Calculated properties

Compound & Symmetry & Functional & Formation energy [eV per atom] \\
\hline
Li₂Y₁₄SnSi₁₅ & Pmm2 & r2SCAN meta-GGA & -0.81 \\
Y₂Si₃ & Cmcm & r2SCAN meta-GGA & -0.72 \\
Pb₂VO₄ & P4₂/mbc & r2SCAN meta-GGA & -1.84 \\
Cs₄ZnSe₄ & P2₁2₁2 & r²SCAN+rVV10 & -1.07 \\